Computed values

1. Pd5YSi2 (space group Immm): DFT-r2SCAN theoretical band gap E_g 0.00 eV